DFT results

PtZnSi2 (P-3m1)
functional: DFT (LDA)
density of states at the Fermi level: 0.418 states/eV per atom
mean Fermi velocity: 7.652 10⁵ m/s

WTiN2 (P3m1)
functional: DFT (LDA)
density of states at the Fermi level: 0.587 states/eV per atom

WMn (Cmmm)
functional: DFT-PBEsol
density of states at the Fermi level: 0.838 states/eV per atom
mean Fermi velocity: 4.484 10⁵ m/s
spin polarisation near the Fermi level: 38.82 %
largest spin moment on one atom: 1.566 μB

PdAuSn8 (C222)
functional: DFT-r2SCAN
remark: doubtful
density of states at the Fermi level: 0.413 states/eV per atom

Sn3Ge5 (P-43m), in the unit cell of Sn3Si5
functional: DFT (LDA)
density of states at the Fermi level: 0.018 states/eV per atom

MoRuSi (P-62m)
functional: r2SCAN+rVV10
density of states at the Fermi level: 1.233 states/eV per atom

TaP (tantalum phosphide) (P-6m2), in the unit cell of MoP
functional: r2SCAN+SOC
density of states at the Fermi level: 0.149 states/eV per atom

TiNbO4 (Cmmm)
functional: DFT-PBEsol
density of states at the Fermi level: 0.625 states/eV per atom

SnGe (C2/m), +2.25% biaxial strain in (001), no Poisson relaxation
functional: optB86b-vdW
density of states at the Fermi level: 0.547 states/eV per atom
energy relative to the unstrained cell: 9.643 meV/atom
mean in-plane stress, positive in tension: 2.761 GPa

CuPdAgIn (F-43m)
functional: DFT-r2SCAN
density of states at the Fermi level: 0.313 states/eV per atom
mean Fermi velocity: 11.68 10⁵ m/s

PtAu3Bi2Sn2 (P3m1), at 2 GPa
functional: PW91
density of states at the Fermi level: 0.430 states/eV per atom

Sn2ZnH6 (I4/mmm)
functional: DFT-r2SCAN
density of states at the Fermi level: 0.110 states/eV per atom

MgP2TiTe6 (C2)
functional: r2SCAN+D3(BJ)
remark: not the ground state
density of states at the Fermi level: 0.591 states/eV per atom
spin polarisation near the Fermi level: 51.14 %
largest spin moment on one atom: 0.883 μB

MnFeBr4, sheet, +4% uniaxial strain in its plane, at right angles to a shortest lattice vector
functional: DFT-PBEsol
density of states at the Fermi level: 0.868 states/eV per atom
spin polarisation near the Fermi level: -100 %
largest spin moment on one atom: 4.354 μB
energy relative to the unstrained cell: 6.159 meV/atom
uniaxial stress, positive in tension: 1.208 N/m

Sn2PI (Pmc2_1), -0.75% (100) biaxial strain
functional: r2SCAN+rVV10
density of states at the Fermi level: 0.213 states/eV per atom

GeSiC (P3m1)
functional: DFT-r2SCAN
density of states at the Fermi level: 0.182 states/eV per atom